First-principles data

crystal; space group; theory; result; lab value
Cu2InAlSeS3; P1, triclinic; r2SCAN+rVV10; "density 4.55 g/cm³; energy above competing phases 25 meV/atom; cohesive energy 4.08 eV/atom"; -
Li3GdI3Br3; R3, rhombohedral; r2SCAN+rVV10; "density 4.55 g/cm³; energy above competing phases 35 meV/atom; cohesive energy 3.44 eV/atom"; -
Ba3InN; C2/m, monoclinic; r2SCANh; "density 4.94 g/cm³; energy above competing phases -10 meV/atom"; -
ZnAl2Se2S2; C2, monoclinic; r2SCAN+rVV10; "density 3.66 g/cm³; energy above competing phases 18 meV/atom; cohesive energy 4.04 eV/atom"; -
Ti3Tc2Ag; P4/mmm, tetragonal; r2SCAN+rVV10; "density 8.00 g/cm³; energy above competing phases -5 meV/atom; cohesive energy 5.60 eV/atom; states at Fermi level 0.71 per eV per atom"; -
Ti2MoB2; P4/mbm; r2SCAN; "density 6.18 g/cm³; energy above competing phases 20 meV/atom; cohesive energy 6.18 eV/atom; states at Fermi level 0.47 per eV per atom"; -
ZnP4O11; P-1, triclinic; r2SCAN; "density 3.05 g/cm³; energy above competing phases -3 meV/atom; cohesive energy 5.07 eV/atom"; -
RbBiTe2; R-3m, rhombohedral; r2SCAN; "density 5.82 g/cm³; energy above competing phases -30 meV/atom; cohesive energy 2.62 eV/atom"; -
Tl2Sc3Te6; C2/m; r2SCAN; "density 5.93 g/cm³; energy above competing phases 22 meV/atom; cohesive energy 3.81 eV/atom; states at Fermi level 0.29 per eV per atom"; -
B6O; R-3m; r2SCAN+rVV10; "density 2.63 g/cm³; energy above competing phases -42 meV/atom; cohesive energy 6.57 eV/atom"; density = 2.64 g/cm³ (B4C type, powder)
Cd24Zn7WO32; Cm; r2SCAN; "density 6.48 g/cm³; energy above competing phases 93 meV/atom; cohesive energy 3.39 eV/atom; states at Fermi level 0.09 per eV per atom"; -
ScCoB2; Pnma, orthorhombic; r2SCAN; "density 5.20 g/cm³; energy above competing phases 28 meV/atom; cohesive energy 5.95 eV/atom; states at Fermi level 0.21 per eV per atom"; -
VW17Se36; P-6m2, hexagonal; HSE06+D3; "density 9.85 g/cm³; energy above competing phases 18 meV/atom"; -
CsCuO; I4/mmm, tetragonal; r2SCAN; "density 4.81 g/cm³; energy above competing phases -52 meV/atom; cohesive energy 3.53 eV/atom"; -
Cu6ZnGe; P-6m2, hexagonal; r2SCAN+rVV10; "density 9.03 g/cm³; energy above competing phases 2 meV/atom; cohesive energy 3.85 eV/atom; states at Fermi level 0.29 per eV per atom"; -
Ag2Al2TeSe3; C2; r2SCAN; "density 5.06 g/cm³; energy above competing phases 13 meV/atom; cohesive energy 3.50 eV/atom"; -